Calculated properties

We ran rev-vdW-DF2 on NbF3 adsorbed on Si-terminated NbSi2(10-12) (remark: the surface itself rearranges; some starts fell apart, so it may be short-lived) and found that its shortest bond from adsorbate Nb to surface Si is 2.58 Å, its shortest bond from adsorbate Nb to surface Nb is 2.95 Å, its shortest bond from adsorbate F to surface Nb is 2.25 Å and its longest Nb-F bond length within the adsorbate is 2.07 Å.